First-principles data

We ran HSE06 on F on O's site in Sr2GeO4 (space group Pna21) (site 4a at 0.14 0.33 0.61) and found that its transition level above valence band (+1/-1) is 3.95 eV and its transition level below conduction band (+1/-1) is 1.53 eV.
When a Cd_i center in ordered Mg0.25Cd0.75O (space group Pmmm) is calculated with HSE06 (remark: further charges may be stable), the transition level above valence band (+2/+1) is 1.27 eV, the transition level below conduction band (+2/+1) is 0.01 eV, the transition level above valence band (+1/0) is 1.29 eV and the transition level below conduction band (+1/0) is 0.00 eV.
We ran HSE06 on the Sr_Hf–Sr_Hf center in polar orthorhombic HfO2 (space group Pca21) (remark: the host may rearrange around Sr_Hf–Sr_Hf(+2); the host may rearrange around Sr_Hf(+1)) and found that its binding energy (positive if they attract) (Sr_Hf(+1) + Sr_Hf(+1) → Sr_Hf–Sr_Hf(+2)) is 0.12 eV.
We ran r²SCAN+rVV10 with HSE06 band edges on a Zr_La center in SrLaAgSe2S (space group Cmcm) (in the growth limit that most favours this defect) (remark: further charges may be stable) and found that its formation energy with Fermi level at valence band top (charge +1) is -0.07 eV, its formation energy with Fermi level at valence band top (charge 0) is 1.64 eV and its formation energy with Fermi level at valence band top (charge -1) is 4.38 eV.
When H vacancy in LiMg2RuH7 (space group P63/mmc) (site 2c at 1/3 2/3 0.25) is calculated with DD-RSH-CAM (remark: further charges may be stable), the transition level above valence band (+1/0) is 4.29 eV, the transition level below conduction band (+1/0) is 1.76 eV, the transition level above valence band (0/-1) is 4.48 eV and the transition level below conduction band (0/-1) is 1.56 eV.
When the dilute limit of Cu doping in ZrNi2Zn20 (space group Fd-3m) is calculated with r2SCAN (remark: it replaces Ni; with a chemical potential of -1.3 eV for the replaced atom), the heat of solution from its element is -0.49 eV.
When a Nd_Cd center in ordered Mg0.75Cd0.25Te (space group P-43m) (in the growth limit that most favours this defect) is calculated with r²SCAN+rVV10 with HSE06 band edges (remark: further charges may be stable), the formation energy with Fermi level at valence band top (charge +1) is -0.13 eV, the formation energy with Fermi level at valence band top (charge 0) is 2.37 eV and the formation energy with Fermi level at valence band top (charge -1) is 5.56 eV.
We ran r2SCAN on the dilute limit of Mn doping in Ce2PtIn8 (space group P4/mmm) (remark: it replaces Pt; with a chemical potential of -2.02 eV for the replaced atom) and found that its heat of solution from its element is -0.23 eV.
When a V_O^0 center in LaCuO3 (space group R-3c) (oxygen chemical potential at its upper limit) is calculated with r2SCAN, the unrelaxed formation energy is 2.29 eV and the change of net moment is 0.0 μB.
We ran HSE06 on the (101) face of BiSeBr (space group Pnma) (outermost layer Br, subsurface Br and Bi, from the bulk band edges) and found that its ionization potential is 6.51 eV.
We ran HSE06 on the (301) face of olivine-type CaYGaO4 (outermost layer O, subsurface O and Ga, from the bulk band edges) and found that its electron affinity is 2.00 eV.
We ran r2SCAN on a disordered solid solution of Nb1−xVx (x = 0.5) (space group Im-3m) and found that its mean nearest neighbour distances (Nb–Nb) is 2.79 Å, its mean nearest neighbour distances (Nb–V) is 2.74 Å and its mean nearest neighbour distances (V–V) is 2.67 Å.